DFT results

When an In atom (bonded to 5 O; 3.09 Å from the defect) at an O vacancy (charge 0; the missing O was bonded to 1 Ga and 2 Zn; nearest metals Ga at 1.5 Å, Zn at 1.7 Å, Zn at 2.8 Å, In at 3.1 Å and Ga at 3.6 Å) in InGaZnO4 in a low-density amorphous state at 4.75 g/cm³ is calculated with DFT (r2SCAN) (remark: such values missed their lab check, which had only other elements; a learned potential made the glass), the ¹¹⁵In quadrupolar coupling constant C_Q is -124 MHz and the electric field gradient asymmetry parameter is 0.66.